DFT results

According to r2SCAN, a vacancy of C next to interstitial H in 4H-SiC in P63mc (4H polytype, charge +1, Cs symmetry, atom: the defect's H, with 2 Si as neighbours) (remark: may depend on the cell's size and k-points) has an angle between two H–Si bonds at the central hydrogen atom of 161 °.